DFT results

Compound; Method; Result
rhombohedral YOF(011̄2) deposited on cubic Si(111), coincidence cell 2; r2SCAN+rVV10 with HSE06 band edges; "valence offset (film less substrate) -3.42 eV; conduction offset (film less substrate) 2.12 eV"
TaN(101̄0) (P6̄m2)/cubic TiN(100); r2SCAN+rVV10; "work of separation 3.73 J/m²; shortest distance across 2.01 Å; contact potential 2.61 eV"